Computed values

- monoclinic Zn5CdS4Te2 (Cm, monoclinic): DFT-r2SCAN conduction-band effective mass 0.15 m0
- monoclinic TlSeO3F (P21/m, monoclinic): DFT (LDA) conduction-band effective mass 0.71 m0
- monoclinic GeAlGaO4 (Cc, monoclinic): DFT-r2SCAN (remark: doubtful) conduction-band effective mass 1.01 m0
- monoclinic AgAl2O3Cl (Cm, monoclinic): optB88-vdW conduction-band effective mass 0.37 m0